Computed values

DFT-HSE06 run on monoclinic As2Se3, Si_{Se}, 4e Wyckoff site, 2 As neighbours, mean distance 2.43 Å finished: minimum Si–Se interatomic distance in charge state +2 = 2.26 angstrom, distance of the Si atom from the lattice site, charge +2 = 1.71 angstrom, minimum Si–Se interatomic distance in charge state +1 = 2.26 angstrom, distance of the Si atom from the lattice site, charge +1 = 1.61 angstrom, minimum Si–As interatomic distance in charge state 0 = 2.38 angstrom, distance of the Si atom from the lattice site, charge 0 = 0.73 angstrom